DFT results

At the MACE-MPA-0 (machine-learned potential) level, TiIn (R-3m) shows an atomic volume of 19.9 Å3/atom.
At the PET-OMAD-S (machine-learned potential) level, orthorhombic ordered Ge0.0625Si0.9375 (Amm2) (biaxial ε_∥ = -1.6%, (010) plane) shows an atomic volume of 19.8 Å3/atom.